{"formula": "MgZnTe2", "sg": "P3m1", "xc": "GGA-PBEsol", "atomic volume [Å³/atom]": 30.5}